Compound  Symmetry  Case  Method  Remark  Theoretical E_gap [eV]
AlB₂  P6/mmm  (112̄0) slab, t_film = 9.0 Å  vdW-DF3-opt2  -  0.00
AsBi₃Se₃  P2₁/m  -  DFT-HSE06  -  0.90
CuGaLa  P6̄2m  -  DFT-HSE06  -  0.00
Al₃CoCu₂LiScZr  Pm  -  HISS+SOC  -  0.00
As₂CrSc  R3̄m  (112̄0) slab, t_film = 3.8 Å  mBEEF  -  0.00
ordered GaP₀.₈Sb₀.₂  Cm  (010) slab, t_film = 7.9 Å  DFT-HSE06  -  1.72
AsAuTe  -  (010) slab, about 8 Å thick, orientation given in the ordered crystal's axes, with bismuth in place of the outermost arsenic  DFT-HSE06  -  0.00
ZrIr2In  I4/mmm  (100) surface, 6.4 Å film  HSE12s+SOC  -  0.00
ordered AlP₀.₂As₀.₂Sb₀.₆  Imm2  (010) slab, t_film = 8.4 Å  DFT-HSE06  -  1.21
ordered CsCl₀.₇₅Br₀.₂₅  I4/mmm  (100) slab, t_film = 10.5 Å  DFT-PBEsol  -  4.42
AsIrTe  P2₁3  -  HISS  -  1.76
ordered LiBa₀.₅Sr₀.₅Sb  P3̄m1  (112̄0) slab, t_film = 9.7 Å  DFT-HSE06  -  1.53
Ni₆Ti₇  R3̄m  (101̄1) slab, t_film = 12.3 Å  DFT-PBEsol  -  0.00
PbTe  -  (112̄0) slab, around 11 angstroms thick, outermost lead swapped out for mercury  DFT-PBEsol  -  0.22
Al₅In  P4/mmm  (110) slab, t_film = 10.4 Å  DFT-HSE06  -  0.00
CoFeNi₃  Cmcm  (001) slab, t_film = 13.9 Å  DFT-PBEsol  -  0.00
Hf₂InMo  P4/mmm  (110) slab, t_film = 9.7 Å  MGGAC  -  0.00
C₂HfTi₂  R3̄m  (112̄0) slab, t_film = 9.4 Å  DFT-PBEsol  -  0.00
CaGe₂O₅  P1̄  -  evGW0@r2SCAN  -  5.40
AlAsO₄  Cmmm  (100) slab, t_film = 9.0 Å  DFT (LDA)  -  0.00
Mg3Sc4Ru  P4/mmm  (110) surface, 4.5 Å film  DFT-HSE06  -  0.00
MoNb  -  (110) slab, around 9 angstroms thick, outermost niobium swapped out for tungsten  DFT-HSE06  -  0.00
Cr4Ru  -  (100) film, about 10 Å thick ({210} on the underlying cubic axes), with Mn for the outermost Cr  DFT-r2SCAN  doubtful  0.00
SrIrCuZn  R3m  (11-20) surface, 6.4 Å film  r2SCAN+SOC  -  0.00